DFT results

* AgAlCl$_{4}$ (No. 82): RPA@r²SCAN enthalpy of formation -1.42 eV atom⁻¹
* GeSn$_{9}$ (No. 160): TPSS (remark: doubtful: it includes the strain energy of another functional's geometry) enthalpy of formation 0.02 eV atom⁻¹
* SnGeSeTe (Pm): DFT-PBEsol enthalpy of formation -0.25 eV atom⁻¹
* FGaMoO$_{4}$ (No. 129): DFT-r2SCAN enthalpy of formation -2.22 eV atom⁻¹
* FGaLi$_{2}$O$_{2}$ (No. 164): DFT-PBEsol enthalpy of formation -2.38 eV atom⁻¹
* BCSc$_{4}$ (No. 10): DFT (LDA) (remark: doubtful: it includes the strain energy of another functional's geometry) enthalpy of formation -0.22 eV atom⁻¹
* IO$_{2}$PbSb (No. 63): rSCAN enthalpy of formation -1.34 eV atom⁻¹
* Cu$_{2}$LiS$_{4}$Sb (No. 82): MS2 (remark: doubtful: it includes the strain energy of another functional's geometry) enthalpy of formation -0.43 eV atom⁻¹
* Cl$_{4}$SeTeZn$_{4}$ (No. 12): HSE06+D3(BJ) (remark: doubtful: it relaxed to a cell whose proportions differ from the given one's by over 8%) enthalpy of formation -0.88 eV atom⁻¹
* Mg$_{4}$S$_{5}$Zn (No. 87): r²SCAN+D3(BJ) enthalpy of formation -1.57 eV atom⁻¹
* Al$_{3}$InP$_{2}$Sb$_{2}$ (No. 156): PET-OMat-S (machine-learned potential) enthalpy of formation -0.23 eV atom⁻¹
* COTi$_{2}$ (No. 160): DFT-PBEsol enthalpy of formation -1.84 eV atom⁻¹
* Pt$_{2}$Si (No. 225): DFT-PBEsol enthalpy of formation -0.74 eV atom⁻¹; vs observed: Pt2Si (I4/mmm): formation enthalpy = -213 kJ/mol (298 K)
* Y4TiAl5 (P4/mmm): r²SCAN+rVV10 enthalpy of formation -0.43 eV atom⁻¹
* AsIn$_{3}$Se$_{4}$Zn (No. 1): DFT-PBEsol enthalpy of formation -0.48 eV atom⁻¹
* AuGeNaSe$_{2}$ (No. 13): DFT-PBEsol enthalpy of formation -0.37 eV atom⁻¹
* Al$_{2}$CS (No. 115): MACE-MPA-0 (machine-learned potential) enthalpy of formation -0.60 eV atom⁻¹
* stannite-type Cu$_{2}$Se$_{4}$SiZn: DFT-PBEsol enthalpy of formation -0.38 eV atom⁻¹
* RbY2TlSe4 (P-6m2): PBEsol+SOC (remark: doubtful: it includes the strain energy of another functional's geometry) enthalpy of formation -1.54 eV atom⁻¹
* Ti3Zn2Cd (Cmmm): DFT-PBEsol enthalpy of formation -0.12 eV atom⁻¹
* Pb3SnS4 (P4/mmm): DFT-HSE06 enthalpy of formation -0.51 eV atom⁻¹
* CdPbTe$_{2}$ (No. 166): DFT-PBEsol enthalpy of formation -0.31 eV atom⁻¹
* As$_{3}$Mg$_{2}$PPbSi (No. 1): PET-OMAD-S (machine-learned potential) enthalpy of formation -0.19 eV atom⁻¹
* Rh$_{3}$Sb (No. 194): DFT-HSE06 (remark: doubtful: it includes the strain energy of another functional's geometry) enthalpy of formation -0.38 eV atom⁻¹
* Nb$_{2}$VZn (No. 123): optB88-vdW (remark: doubtful: it includes the strain energy of another functional's geometry) enthalpy of formation 0.00 eV atom⁻¹
* Ga2AlPN2 (Imm2): DFT-r2SCAN enthalpy of formation -0.58 eV atom⁻¹
* In$_{4}$O$_{5}$Te (No. 12): DFT-PBEsol enthalpy of formation -1.03 eV atom⁻¹
* InLiO$_{4}$Zn$_{2}$ (No. 121): MACE-MPA-0 (machine-learned potential) enthalpy of formation -1.69 eV atom⁻¹
* CaVZnF6 (P312): DFT-PBEsol enthalpy of formation -2.86 eV atom⁻¹
* BeCu2SnTe4 (I-4): DFT-PBEsol enthalpy of formation -0.15 eV atom⁻¹
* SSn$_{6}$Te$_{5}$ (No. 164): DFT (LDA) enthalpy of formation -0.27 eV atom⁻¹
* Al$_{4}$TaZr (No. 216): SCAN enthalpy of formation -0.37 eV atom⁻¹